Al3BN2P2 [P-4m2] by PBE0-1/3 → theoretical energy band gap 2.4 eV